Simulation summary

amorphous In-Ga-Zn-O (In:Ga:Zn = 2:1:1), In atom (with a share of the trapped electrons; neighbours O at 2.17, 2.21, 2.25 and 2.44 Å; nearest metal Ga at 3.18 Å; 4.09 Å from the defect) at interstitial H (charge -1; as a hydroxyl; nearest metals Ga at 2.2 Å, Zn at 2.3 Å, In at 2.4 Å, In at 3.0 Å and In at 3.0 Å) | r²SCAN (remark: a learned potential made the glass; it may ionize in a larger cell; metals trap two of the electrons, and in HSE06 such forms are almost never as stable as charge +1) | change in s-orbital occupation in the atomic sphere relative to the same atom in the defect-free structure: 0.23
gas-phase ligand exchange Rh(acac)(cod) + AlH(CH3)2 → RhH(cod) + Al(acac)(CH3)2, acac: acetylacetonate, cod: 1,5-cyclooctadiene | PW6B95-D3(BJ) on a saddle from the learned potential OrbMol-v2 (remark: not checked against measurements; DFT didn't confirm this saddle) | saddle-point electronic energy relative to the reactant asymptote on the singlet PES (step 2 of 2): -127.0 kJ/mol
single Co adatom on 1 ML pseudomorphic Pd/Cu(100) | r²SCAN+rVV10 (remark: probably depends on the cell's size; the added element's arrangement is assumed) | nearest Pd neighbor distance in the transition-state geometry of the most favorable hop: 2.40 Å | vertical distance above the clean surface's outermost atom at the saddle of the minimum-barrier hop: 1.72 Å | q_Bader at the saddle point of the easiest hop: 0.52 e | magnitude of the adatom's Hirshfeld spin moment at the transition state of the lowest-barrier hop: 2.52 μ_B
uncovered (110) face of molybdenum, band of the Ti-Cl stretch of Cl bonded to Mo and Ti (one mode per cell) at the reacting site before the step TiCl3* → TiCl2* + Cl* (earlier: TiCl4 dissociates at its bond to Cl), in-plane cell area of 1.1 nm² | r²SCAN+rVV10 (remark: not checked against measurements) | infrared intensity per cell for polarization perpendicular to the surface: 2.9 km/mol